isolated neutral Ne–Y atom pair, lowest electronic state found, positive when Y carries the partial positive charge
functional: scalar-relativistic r2SCAN
dipole moment (1.1 Å apart): -0.97 D
dipole moment (1.2 Å apart): -1.21 D
dipole moment (1.3 Å apart): -1.31 D
dipole moment (1.4 Å apart): -1.38 D
dipole moment (1.5 Å apart): -1.48 D
dipole moment (1.6 Å apart): -1.61 D